Computed values

| Crystal | Space group | Case | Theory | Calculated smallest direct gap [eV] |
|---|---|---|---|---|
| B6Ba2MgO12 | R-3 | under 3 GPa | HSE06@PBE | 7.596 |